Simulation summary

Task: estimate the LDA result for Sb₂SeTe₂ in R3m.
Answer: lowest optical phonon at the zone centre (negative if imaginary) 57.52 cm⁻¹

Q: What does PET-OMat-S (machine-learned potential) give for CdMgSSe in R3m?
A: The lowest optical phonon at the zone centre (negative if imaginary) is 47.79 cm⁻¹.

Task: estimate the AM05 result for the indium gallium aluminum arsenide InGaAlAs₃ in P3m1.
Answer: lowest optical phonon at the zone centre (negative if imaginary) 44.88 cm⁻¹

Q: What does MACE-MPA-0 (machine-learned potential) give for the platinum nickel silicide PtNiSi in I-4m2?
A: The lowest optical phonon at the zone centre (negative if imaginary) is 179.8 cm⁻¹.

Q: What does LDA give for Al₂O₂Se in I4/mmm?
A: The lowest optical phonon at the zone centre (negative if imaginary) is -94.95 cm⁻¹.

Q: What does LDA give for Al₄P₂AsSb in P-42m?
A: The lowest optical phonon at the zone centre (negative if imaginary) is 87.05 cm⁻¹.

Q: What does PET-OMat-S (machine-learned potential) give for MgSiN2 in P3m1?
A: The lowest optical phonon at the zone centre (negative if imaginary) is 207.1 cm⁻¹.

Q: What does PBE give for CdK₂Se₂O₆ in R-3m (-1% isotropic strain within the (0001) plane)?
A: The lowest optical phonon at the zone centre (negative if imaginary) is -50.68 cm⁻¹, the mean electronic relative permittivity is 3.158, the long-wavelength refractive index (mean over directions) is 1.777 and the birefringence (extraordinary less ordinary index) is -0.211.

Q: What does r2SCAN give for the scandium aluminum carbide ScAl₃C₃ in P6₃/mmc (+2.25% biaxial (0001) strain at constant perpendicular cell length)?
A: The lowest optical phonon at the zone centre (negative if imaginary) is -57.25 cm⁻¹.

Q: What does PET-OMat-S (machine-learned potential) give for wurtzite CdO (+1% isotropic strain within the (11-20) plane)?
A: The lowest optical phonon at the zone centre (negative if imaginary) is 62.42 cm⁻¹.

Q: What does PBE give for the rubidium mercury bromide RbHgBr₃ in Pm-3m?
A: The lowest optical phonon at the zone centre (negative if imaginary) is 11.95 cm⁻¹.

Task: estimate the GFN1-xTB (tight binding) result for a nanosheet of niobium selenide NbSe₂ (isotropic in-plane strain of -2.4%).
Answer: lowest optical phonon at the zone centre (negative if imaginary) 110.9 cm⁻¹

Task: estimate the PET-OMat-S (machine-learned potential) result for Ge₃Si in P3m1 (+1.5% isotropic strain within the (0001) plane).
Answer: lowest optical phonon at the zone centre (negative if imaginary) 52.96 cm⁻¹

Q: What does PBEsol give for a nanosheet of cadmium sulfide CdS?
A: The lowest optical phonon at the zone centre (negative if imaginary) is 59.66 cm⁻¹.

Q: What does PET-OMat-S (machine-learned potential) give for GeSc₂S₂Te₂ in I-4m2?
A: The lowest optical phonon at the zone centre (negative if imaginary) is -167.1 cm⁻¹.

Task: estimate the PBEsol result for CdZnSeTe in R3m (+1.5% uniaxial strain along [1-100], other dimensions held).
Answer: lowest optical phonon at the zone centre (negative if imaginary) 38.46 cm⁻¹